First-principles data

Q: What does r2SCAN meta-GGA give for MnRh2Al4 (space group R-3m)?
A: The energy of formation is -0.81 eV per atom.

Q: What does a search for hops corrected in HSE06 (with a learned potential, which alone relaxed some or all structures) give for Ag2CrO4 (space group Pnma) (remark: here with no correction for the supercell's size)?
A: The migration barrier for interstitial Cu along the easiest path, by HSE06 is 0.38 eV.

Q: What does r2SCAN meta-GGA give for the (02-21) surface plane of rhombohedral Nb7C6 (space group R-3)?
A: The work function is 3.35 eV.

Q: What does HISS give for MgAs2O6 (space group P42/mnm)?
A: The calculated band gap by HISS is 3.83 eV and the calculated excess of the least direct gap over the band gap by HISS is 0.00 eV.

Q: What does r2SCAN meta-GGA give for ScAg3Hg2 (space group Amm2)?
A: The calculated band gap is 0.00 eV.

Task: estimate the HSE06 hybrid DFT result for AgScHfSe4 (space group Pm).
Answer: volume 26.3 Å³ per atom

Task: estimate the HSE06 hybrid DFT result for double perovskite Ba2YSbO6.
Answer: calculated least direct gap 5.73 eV

Q: What does r2SCAN meta-GGA give for triclinic K6HgPt(HSO3)2(SO3)2Cl4 (space group P1)?
A: The net moment is 0.00 μB per atom.

Q: What does r2SCAN meta-GGA give for the (11-20) surface of Ba3Ca3Au2Si (space group P-62m)?
A: The surface energy is 0.45 J/m².

Q: What does r2SCAN meta-GGA give for the (11-1) surface plane of monoclinic Ag4MgCd8In3Se15I (space group Pm)?
A: The surface energy is 0.38 J/m².

Task: estimate the r2SCAN+rVV10 result for Cd2ZnSe3 (space group Pnma).
Answer: shear modulus 16 GPa and Young's modulus 43 GPa

Task: estimate the r2SCAN meta-GGA result for cubic TaNiIn (space group F-43m).
Answer: density 11.20 g/cm³, energy above competing phases 114 meV/atom and cohesive energy 5.11 eV/atom

Task: estimate the r2SCAN meta-GGA result for the (121) surface plane of tetragonal Nb4WReB4 (space group P4/m).
Answer: surface energy 3.33 J/m²

Task: estimate the DFT-LDA result for the (130) surface plane of orthorhombic Th2NiN (space group Cmcm) (non-spin-polarized).
Answer: work function 3.00 eV

Q: What does r2SCAN+rVV10 give for triclinic In31MoSe40S8 (space group P1)?
A: The energy of formation is -0.62 eV per atom.

Task: estimate the r2SCAN+rVV10 result for monoclinic Tl2MgS2 (space group C2/c) (non-spin-polarized).
Answer: density 6.24 g/cm³ and cohesive energy 3.36 eV/atom

Q: What does r2SCAN meta-GGA give for tetragonal KLiO (space group P4/nmm)?
A: The net moment is 0.00 μB per atom.

Q: What does r2SCAN+rVV10 give for tetragonal copper vanadium telluride (space group P-42m)?
A: The energy of the cheapest swap of two unlike atoms is 0.85 eV.

Q: What does HSE06 hybrid DFT give for RbCrO2 (space group R-3m)?
A: The calculated band gap is 4.18 eV.

Task: estimate the r2SCAN+rVV10 result for the (0001) surface of PtSb2(PO4)2(P2O7)2 (space group R-3).
Answer: semilocal ionisation energy 10.29 eV

Task: estimate the r2SCAN meta-GGA result for the (010) surface plane of orthorhombic AgBi5Nb4O18 (space group Pmc21).
Answer: surface energy 0.93 J/m²

Q: What does DD-r2SCANH with spin-orbit coupling give for monoclinic Cd2ScTaO6 (space group P21/c)?
A: The excess of the least direct gap over the band gap by DD-r2SCANH is 0.00 eV.

Task: estimate the r2SCAN meta-GGA result for tetragonal Mg5Pt11Ge2 (space group P4/mmm).
Answer: density 14.10 g/cm³, cohesive energy 5.05 eV/atom and states at Fermi level 0.28 per eV per atom

Q: What does r2SCAN+rVV10 give for GaAsO4 (space group P21/c)?
A: The density is 6.13 g/cm³ and the cohesive energy is 4.62 eV/atom.
Experiment gives GaAsO4 (hexagonal, P3121) a density of 4.2 g/cm³.